Crystal	Space group	System	Theory	Remark	Result
BH2 adsorbed on the Ru(0001) surface precovered with 11.8 × 10^14 F atoms/cm²	-	slab cell with a surface area of 1.02 nm²	RPBE//rev-vdW-DF2	the same calculation in rev-vdW-DF2 missed its lab check on clean surfaces	formation energy ΔE_f with respect to gaseous BH3 and H2 -0.46 eV; change in E_ads with respect to the pristine surface (positive = less strongly bound) 1.32 eV
RuAl	Pm-3m	freestanding 1.48-nm-thick (110)-oriented thin film, 7-layer slab	RPBE on rescaled r2SCAN geometries	this method missed its lab check on elements' work functions	WF 4.57 eV
wurtzite ZnO with Mg on 33.3% of the cation sites	-	(0001) film at +3% biaxial strain, one quasi-random Zn32Mg16O48 cell	r2SCAN+rVV10	-	cell volume per cation 23.86 Å³; c/a ratio 1.484; mean internal coordinate u 0.4033; σ_in-plane, mean (+ tensile, − compressive) 5.2 GPa
hydrogen-terminated silicon (110) with one Si-H bond per top-layer atom	-	etch step (*Si)(*SiH)2SiH + H2O(g) → (*Si)(*SiH)SiH(OH) + *SiH2 (H2O breaking the Si-Si chain bond), A_cell = 1.25 nm²	HSE06-D3(BJ)//r2SCAN+rVV10	r2SCAN+rVV10 missed its lab check on barriers	forward barrier from the adsorbed state 1.88 eV; E_TS (relative to separated reactants) 1.75 eV; reverse barrier 1.44 eV; overall E_a (max. rise from any state to a later state) 1.88 eV
C2H4 adsorbed on the (100) face of CoSi terminated by both cobalt and silicon and already bearing 15.4 silicon adatoms per square nanometer	-	slab cell with a surface area of 1.17 nm²	r2SCAN+rVV10//rev-vdW-DF2	the same calculation in rev-vdW-DF2 missed its lab check on clean surfaces; the surface itself rearranges; the slab's lower magnetic state isn't used	E_ad (negative = bound) -1.96 eV; change in E_ads with respect to the pristine surface (positive = less strongly bound) -0.49 eV
SiH4 adsorbed on α-cristobalite SiO2(101) with 4.9 F per nm²	-	coverage 0.61 per nm², intact	RPA+rSE@PBEsol//r2SCAN+rVV10	not checked against measurements	energy of adsorption, negative when adsorption is favorable -0.18 eV
Cu	Fm-3m	Ti_Cu-N_i pair, supercell, N_sites = 108	PBEsol on rescaled r2SCAN geometries	not checked against measurements	binding energy (most stable structure identified, positive for attraction and negative for repulsion) 1.411 eV
amorphous InZnO_x (In/Zn = 1/1)	-	Zn atom (bonded to 4 O; 3.92 Å from the defect) at an O vacancy holding one H (charge +1; as H on metal; the missing O was bonded to 2 In and 1 Zn; nearest metals In at 2.0 Å, Zn at 2.1 Å, In at 2.2 Å, In at 3.1 Å and Zn at 3.7 Å)	r2SCAN meta-GGA	such values missed their lab check; a learned potential made the glass	⁶⁷Zn quadrupole coupling constant (C_Q) 28.1 MHz; EFG asymmetry parameter η 0.69